Computed values

[r²SCAN] TiSn2Se6 (space group #162): density of electronic states g(E) within roughly 0.2 eV on either side of the Fermi level = 0.167 states/eV per atom
[r²SCAN] Ni3MnFe (space group #44) (remark: doubtful: it relaxed to a cell whose proportions differ from the given one's by over 8%): density of electronic states g(E) within roughly 0.2 eV on either side of the Fermi level = 0.529 states/eV per atom, near-EF spin polarization = -42.52 %, highest spin moment of any atom = 3.663 Bohr magnetons
[LDA] InAu2Co2Sb (space group #187): density of electronic states g(E) within roughly 0.2 eV on either side of the Fermi level = 0.887 states/eV per atom, near-EF spin polarization = -27.92 %, highest spin moment of any atom = 0.361 Bohr magnetons
[r2SCAN+SOC] hexagonal tungsten carbide, biaxially strained by -0.75% in the (11-20) plane: density of electronic states g(E) within roughly 0.2 eV on either side of the Fermi level = 0.136 states/eV per atom, E_strained − E_unstrained = 3.450 meV per atom, average of the two in-plane principal stresses (tension taken as positive) = -7.049 GPa
[GGA-PBEsol] CrNaF6 (space group #225), using the NaMoF6 cell parameters (remark: doubtful: the average over energy may be far from the value at the Fermi level itself, and can even change the other way): density of electronic states g(E) within roughly 0.2 eV on either side of the Fermi level = 1.001 states/eV per atom
[vdW-DF2] PdSc5Si4 (space group #123) (remark: doubtful: the cell's symmetry or starting geometry may have kept it from a lower structure): density of electronic states g(E) within roughly 0.2 eV on either side of the Fermi level = 1.023 states/eV per atom
[r²SCAN] W2HfC2 (space group #166): density of electronic states g(E) within roughly 0.2 eV on either side of the Fermi level = 0.422 states/eV per atom
[vdW-DF2] Cr2Ir2CoNi (space group Pm): density of electronic states g(E) within roughly 0.2 eV on either side of the Fermi level = 1.154 states/eV per atom
[GGA-PBEsol] Fe3Co2Pd (space group P-3m1): density of electronic states g(E) within roughly 0.2 eV on either side of the Fermi level = 1.059 states/eV per atom, near-EF spin polarization = -75.05 %, highest spin moment of any atom = 2.746 Bohr magnetons
[WC] CuTi3 (space group #221), biaxially strained by +0.5% in the (110) plane: density of electronic states g(E) within roughly 0.2 eV on either side of the Fermi level = 1.663 states/eV per atom, ⟨vF⟩ = 1.652 10⁵ m/s
[HSE] Cu3NbV2 (space group #123), using the V2NbIr3 cell parameters: density of electronic states g(E) within roughly 0.2 eV on either side of the Fermi level = 0.792 states/eV per atom, Hill shear modulus = 39.95 GPa, Young's modulus E in the Hill approximation = 108.7 GPa, elastic stiffness coefficient c11 = 172.7 GPa, elastic stiffness coefficient c12 = 84.82 GPa, elastic stiffness coefficient c13 = 125.8 GPa
[r²SCAN] Ir5Cu (space group P4/mmm): density of electronic states g(E) within roughly 0.2 eV on either side of the Fermi level = 0.912 states/eV per atom
[MS0] Al4Ru2PtCo (space group #99): density of electronic states g(E) within roughly 0.2 eV on either side of the Fermi level = 0.417 states/eV per atom
[GGA-PBEsol] BaPtIrSi2 (space group I-4m2): density of electronic states g(E) within roughly 0.2 eV on either side of the Fermi level = 0.425 states/eV per atom
[MS-PBEl] GaIn2P3 (space group #71), using the In2GaAs3 cell parameters: density of electronic states g(E) within roughly 0.2 eV on either side of the Fermi level = 0.602 states/eV per atom
[WC] PdGa (space group Pm-3m): density of electronic states g(E) within roughly 0.2 eV on either side of the Fermi level = 0.328 states/eV per atom, ⟨vF⟩ = 8.883 10⁵ m/s